Calculated properties

rhombohedral LuCu3S3 (R-3) | r²SCAN | density 6.46 g/cm3 | decomposition energy ΔEd (compound minus competing phases) 8 meV/atom | cohesive energy 4.53 eV per atom [observed: LuCu3S3 (trigonal, P-3): density = 6.47 g/cm³ (X-ray)]
tetragonal La2Pd2In (P4/mbm) | r²SCAN | density 8.09 g/cm3 | decomposition energy ΔEd (compound minus competing phases) -27 meV/atom | cohesive energy 4.59 eV per atom | density of states at the Fermi level 0.62 per eV per atom